Crystal & Space group & Method & Result \\
\hline
BiGaO$_3$ & Cm & vdW-DF3-opt2 & density 8.26 g/cm³; energy above competing phases 10 meV/atom \\
Na13Zn4As3 & P3m1 & GGA-PBE & density 2.61 g/cm³; energy above competing phases 28 meV/atom; cohesive energy 1.61 eV/atom; states at Fermi level 0.17 per eV per atom \\
Mg$_2$MnRh$_5$B$_2$ & P4/mbm & r²SCAN & density 8.28 g/cm³; energy above competing phases -28 meV/atom; cohesive energy 5.21 eV/atom; states at Fermi level 0.30 per eV per atom \\
Cd$_2$Sb$_2$O$_7$ & Fd$\bar{3}$m & r²SCAN & density 7.06 g/cm³; energy above competing phases -56 meV/atom; cohesive energy 4.01 eV/atom \\
Ni$_2$GeF$_8$ & C2/m & r2SCAN+rVV10 & density 4.10 g/cm³; energy above competing phases 159 meV/atom; cohesive energy 4.23 eV/atom \\
Sr2NiRhO6 & R-3 & r2SCAN+U & density 5.98 g/cm³; energy above competing phases -10 meV/atom \\
Ti$_2$AlB$_2$ & Cmmm & r²SCAN & density 4.23 g/cm³; energy above competing phases 24 meV/atom; cohesive energy 5.89 eV/atom; states at Fermi level 0.33 per eV per atom \\
AcP & Fm-3m & GGA-PBE & density 6.87 g/cm³; energy above competing phases -700 meV/atom; cohesive energy 5.07 eV/atom \\
YCI & C2/m & GGA-PBEsol & density 5.21 g/cm³; states at Fermi level 0.29 per eV per atom \\
As$_3$POS$_5$ & P1 & r2SCAN+D4 & density 2.91 g/cm³ \\
ScCuSn & R3m & r²SCAN & density 6.48 g/cm³; energy above competing phases 21 meV/atom; cohesive energy 4.31 eV/atom; states at Fermi level 0.16 per eV per atom \\
AuCu3-type PuPt$_3$ & - & GGA-PBE & density 19.12 g/cm³; energy above competing phases 2 meV/atom; cohesive energy 5.68 eV/atom; states at Fermi level 1.97 per eV per atom \\